Calculated properties

## Ti replacing Hf in the TiN(001)/m-HfO<sub>2</sub>(010)/TiN(001) stack with 7.5 additional O per square nanometre, 2.9 Å from the outer electrode plane, interface 1, nearest neighbours 7 O, 9.4×10¹³ per cm²
GGA-PBEsol results
remark: one site in one model; not checked against measurements
formation energy at the electrode's Fermi level (against hcp Ti and hcp Hf): 1.19 eV